First-principles data

orthorhombic ScHgCsSe3 (Cmcm) by r²SCAN, of the electrons alone, at long wavelengths -> double refraction 0.635, index of refraction (n) 2.522
tetragonal Au2CdSe4 (P-4) by r²SCAN, of the electrons alone, at long wavelengths -> double refraction 1.023, index of refraction (n) 3.325
cubic KBF4 (F-43m) by r²SCAN, of the electrons alone, at long wavelengths -> double refraction 0.000, index of refraction (n) 1.292 [expt.: KBF4 (Pnma): size of the birefringence = 0.001; KBF4 (avogadrite, Pnma): refractive index = 1.3 (at 589 nm)]
I-WCu2S4 by r²SCAN, of the electrons alone, at long wavelengths -> double refraction 0.448, index of refraction (n) 2.512
LaCuTe2 (P3m1) by r²SCAN, of the electrons alone, at long wavelengths -> double refraction 0.005, index of refraction (n) 3.241
monoclinic HfLi2O3 (C2/c) by HSE06, of the electrons alone, at long wavelengths -> double refraction 0.111, index of refraction (n) 1.882
KCu2NbSe4 (Ama2) by r²SCAN, of the electrons alone, at long wavelengths -> double refraction 0.219, index of refraction (n) 2.437
orthorhombic BiBr2F (Cmcm) by r²SCAN, of the electrons alone -> double refraction 1.168, index of refraction (n) 2.426
monoclinic ZrBr4 (P2/c) by r²SCAN, of the electrons alone, at long wavelengths -> double refraction 0.140, index of refraction (n) 1.967
rhombohedral RbIO3 (R3m) by HSE06, of the electrons alone, at long wavelengths -> double refraction 0.119, index of refraction (n) 1.731
orthorhombic ScCO3F (Pmma) by HSE06, of the electrons alone, at long wavelengths -> double refraction 0.282, index of refraction (n) 1.614
rhombohedral Pt2RbS3 (R-3m) by r²SCAN, of the electrons alone, at long wavelengths -> double refraction 1.116
monoclinic Bi2AgSe3Cl (P2_1/m) by r²SCAN, of the electrons alone, at long wavelengths -> double refraction 0.791, index of refraction (n) 3.638
monoclinic TaScS4 (P2/c) by r²SCAN, of the electrons alone, at long wavelengths -> double refraction 0.848, index of refraction (n) 2.981
orthorhombic BaS2O3 (Pnma) by HSE06, of the electrons alone, at long wavelengths -> double refraction 0.043, index of refraction (n) 1.771
tetragonal Pb2CsClF4 (P4mm) by r²SCAN, of the electrons alone, at long wavelengths -> double refraction 0.074, index of refraction (n) 1.768
triclinic TaTlBr5Cl3 (P1) by r²SCAN, of the electrons alone, at long wavelengths -> double refraction 0.421, index of refraction (n) 2.123
NaAuBr4 (I4/mcm) by r²SCAN, of the electrons alone, at long wavelengths -> double refraction 0.403, index of refraction (n) 2.327
monoclinic MgCl2O4 (P2_1/c) by r²SCAN, of the electrons alone -> double refraction 0.253, index of refraction (n) 1.668
Rb2Ni3Se4 (Fmmm) by r²SCAN, of the electrons alone, at long wavelengths -> double refraction 0.595, index of refraction (n) 2.687
cubic CdAc2Se4 (Fd-3m) by r²SCAN, of the electrons alone, at long wavelengths -> double refraction 0.000, index of refraction (n) 2.415
monoclinic BeNaP (C2/m) by HSE06, of the electrons alone, at long wavelengths -> double refraction 0.554, index of refraction (n) 2.423
tetragonal AuCsCl3 perovskite by r²SCAN, of the electrons alone, at long wavelengths -> double refraction 1.696, index of refraction (n) 3.115
cubic PaScBa2O6 (Fm-3m) by r²SCAN, of the electrons alone, at long wavelengths -> double refraction 0.000, index of refraction (n) 2.080
KZnScSe3 (Cmcm) by r²SCAN, of the electrons alone, at long wavelengths -> double refraction 0.477, index of refraction (n) 2.413
cubic SnS2 (Fd-3m) by r²SCAN, of the electrons alone, at long wavelengths -> double refraction 0.000, index of refraction (n) 2.541 [expt.: SnS2 (CdI2 type, P-3m1): size of the birefringence = 0.69 (single crystal, at 690 nm); SnS2 (P-3m1): refractive index = 2.85 (at 589 nm, middle principal value)]
tetragonal HgK2O2 (I4/mmm) by r²SCAN, of the electrons alone, at long wavelengths -> double refraction 0.210, index of refraction (n) 1.738
orthorhombic NiK2Te (Cmcm) by r²SCAN, of the electrons alone, at long wavelengths -> double refraction 2.217, index of refraction (n) 3.307
tetragonal PbRa2F6 (I4/mmm) by r²SCAN, of the electrons alone, at long wavelengths -> double refraction 0.016, index of refraction (n) 1.606
cubic PbI2 (Fm-3m) by r²SCAN, of the electrons alone -> double refraction 0.000, index of refraction (n) 2.575 [expt.: PbI2 (P-3m1): refractive index = 2.7]
tetragonal Ti2BiTlO6 (P4/mmm) by r²SCAN, of the electrons alone -> double refraction 0.041, index of refraction (n) 2.236
KMgP (P4/nmm) by r²SCAN, of the electrons alone, at long wavelengths -> double refraction 0.221, index of refraction (n) 2.310